Q: What does r2SCAN meta-GGA give for YZrRuIr [F-43m]?
A: The wavelength (dip in reflectance) is 440 nm and the reflectance (dip in reflectance) is 39 %.

Task: estimate the r2SCAN shifted to the HSE06 gap result for Cs2NaAlH6 [R-3m].
Answer: onset of direct absorption at 1 per μm 4.57 eV, calculated onset above band gap 1.01 eV, onset of direct absorption at 10 per μm 5.13 eV, direct absorption at 589 nm 0.00 per μm and efficiency of an ideal solar cell 0.5 μm thick by direct absorption 0.0 %

Q: What does r2SCAN meta-GGA give for ZrTi2Ni4P4 [Pm]?
A: The mean Bader basin volume (Zr) is 12.4 Å³, the mean Bader basin volume (Ti) is 9.6 Å³, the mean Bader basin volume (Ni) is 11.8 Å³ and the mean Bader basin volume (P) is 17.8 Å³.

Q: What does r2SCAN+rVV10 give for elpasolite Cs2LiEuCl6?
A: The mean Bader basin volume (Cs) is 36.8 Å³, the mean Bader basin volume (Li) is 3.7 Å³, the mean Bader basin volume (Eu) is 16.5 Å³ and the mean Bader basin volume (Cl) is 32.0 Å³.